First-principles data

first transition state in the aqueous cleavage of the Ge-Ge bond of Ge(GeH3)(OH)2-GeH3 (a cluster model of germanium) by water, 2 further explicit waters, in pure water, direct path with no adduct; at this point: Ge-O forms, Ge-Ge breaks and H transfer | ωB97M-V/SMD//B3LYP-D4 | Ge-Ge Wiberg bond order (bond to the leaving group): 0.17 | intrinsic atomic orbital charge on the central Ge: 1.28 e | intrinsic atomic orbital charge on the leaving Ge: -0.37 e | Ge-O Wiberg bond order (forming bond): 0.67